Computed values

Crystal; Space group; System; Theory; Remark; Result
Al2PtSr; No. 166; -; DFT-PBEsol; -; E_f -0.71 eV/atom
SnPt2Y; No. 194; -; SOGGA; -; electronic density of states near the Fermi level (within about 0.2 eV) 0.443 states/eV per atom
Ti2NbSn; P42/mmc; Zr substituting for Nb, 1 in 8; DFT-r2SCAN; -; substitution energy -0.14 eV
CuNi3Co2(0001) slab; No. 164; 6.1 Å slab; DFT-r2SCAN; -; surface formation energy 1.87 J/m²
Au4Nb; -; slab model of the (0001) surface, thickness ≈ 12 Å, indexed as {111} in the underlying cubic cell, Ni substituted for the outermost Au; MGGAC; doubtful; net spin moment 0.43 μB/atom
beryllium telluride; No. 216; Co replacing Be, on 1 of 16 sublattice sites; DFT-r2SCAN; -; substitution energy 1.09 eV
ordered Ga0.5Al0.5N(010) slab; No. 33; 15.7 Å slab; CHGNet 0.3.0 (machine-learned potential); -; surface formation energy 1.36 J/m²
Fe2PtPdSiGe; P4mm; -; DFT-r2SCAN; -; net spin moment 0.70 μB/atom
InZr4MgC2; No. 187; Sn replacing In, on 1 of 4 sublattice sites; DFT-r2SCAN; -; electronic density of states near the Fermi level (within about 0.4 eV) 0.494 states/eV per atom
AlScMgO4; No. 74; neutral Sc-on-Al antisite defect, 28-atom simulation cell, with respect to the elemental phases; DFT-HSE06; doubtful: it includes the strain energy of another functional's geometry; energy of formation -1.14 eV
Ge3N4; P31c; Li substituting for Ge (site 1 of 2), 1 in 12; GAM; -; "calculated max. energy gap near E_F 1.879 eV; calculated energy gap between occupied and unoccupied states 0.000 eV"
BiNi2LaSb(100) slab; No. 129; 6.8 Å slab; MACE-MPA-0 (machine-learned potential); -; surface formation energy 0.75 J/m²
Cu5Pd7(100) slab; No. 12; 7.2 Å slab; DFT-HSE06; doubtful: the cells may differ in a second way, such as a distortion that only some of them made, so their differences needn't come from the stated change; electronic density of states near the Fermi level (within about 0.2 eV) 0.331 states/eV per atom
InSb2Te4; No. 166; free-standing 2D crystal, layer count 1; DFT (LDA); doubtful; electronic density of states near the Fermi level (within about 0.2 eV) 0.521 states/eV per atom
ZrS2I2; No. 2; neutral S vacancy (site 1 of 2), 30-atom supercell; HSE06+D3(BJ); -; "calculated max. energy gap near E_F 2.099 eV; calculated energy gap between occupied and unoccupied states 2.099 eV"
Mo6Nb; No. 148; -; MACE-MPA-0 (machine-learned potential); -; cell volume per atom 16.0 Å³ per atom
CdScCsCl6(11-20) slab; No. 149; 10.0 Å slab; DFT-HSE06; -; surface formation energy 0.17 J/m²
Ta4Mo3; R3m; -; SevenNet-0 (machine-learned potential); -; lowest zone-center optical phonon frequency (negative if imaginary) 68.38 cm^-1
Cs2GeI4; I4/mmm; -; PET-OMat-S+D3(BJ) (machine-learned potential); without LO-TO splitting; maximum zone-center phonon frequency (no LO-TO splitting) 90 cm^-1
HgCd2Mg2S5(010) slab; No. 8; 4.1 Å slab; DFT-PBEsol; -; ionization potential (IP) 6.17 eV
IrPt6Ag; P4/mmm; -; PET-OMat-S (machine-learned potential); -; cell volume per atom 15.7 Å³ per atom
alpha-PbO2-type germania; No. 60; Pd replacing Ge, on 1 of 8 sublattice sites; DFT-HSE06; -; substitution energy 4.37 eV
Zn2Cd3S3Te2(010) slab; No. 8; 8.3 Å slab; AM05; -; ionization potential (IP) 5.59 eV
Ni8Co3Fe(10-10) slab; No. 162; 11.0 Å slab; DFT-r2SCAN; -; "electronic density of states near the Fermi level (within about 0.2 eV) 0.985 states/eV per atom; spin polarization P close to the Fermi level -65.10 %; largest single-site spin moment (m_max) 3.055 μ_B"